Crystal & Case & Method & Remark & Coverage-induced shift of the transition-state energy from its clean-surface value, both relative to the gas phase [eV] \\
\hline
reaction Ru(EtCp)(dmpd)* → Ru(dmpd)* + (EtCp)* on Ru(0001) precovered with 5.0 H per nm² & 1.59 nm² cell, dmpd: 2,4-dimethylpentadienyl & r2SCAN+rVV10//rev-vdW-DF2 & the same calculation in rev-vdW-DF2 missed its lab check on clean surfaces' barriers; the search may have missed a lower arrangement of the layer; DFT didn't follow the whole path; the saddle is mainly another motion than the bond's breaking; the clean surface's value is doubtful & 0.21 \\
the reaction Mo((CH3)3CN)2(N(CH3)2)2* → Mo((CH3)3CN)(N(CH3)2)2* + (CH3)3CN* on Mo(110) precovered with 3.4 N(CH3)2 per nm² & 1.75 nm² cell & r2SCAN+rVV10//rev-vdW-DF2 & the same calculation in rev-vdW-DF2 missed its lab check on clean surfaces' barriers; it binds differently on the clean surface & 4.75 \\
reaction Rh(cod)(Cp)* → Rh(cyclo[CCHCHCHCH])(cod)* + H* on Rh(111) precovered with 1.3 (Cp) per nm² & 1.57 nm² cell, cod: 1,5-cyclooctadiene & RPBE//rev-vdW-DF2 & - & 0.23 \\
the reaction NH3* → NH2* + H* on Ir(111) precovered with 1.9 (EtCp) per nm² & 1.61 nm² cell & RPBE//rev-vdW-DF2 & the clean surface's cell may differ in width & 0.55 \\